Calculated properties

Au6NiPd (I4/mmm) by PBEsol → elastic modulus C33 198.0 GPa, elastic modulus C44 54.86 GPa, Poisson's ratio (Voigt–Reuss–Hill average) 0.424, polycrystalline longitudinal elastic wave velocity v_l 3.547 km/s, polycrystalline transverse sound velocity 1.285 km/s, Debye temperature derived from elastic moduli 172.9 K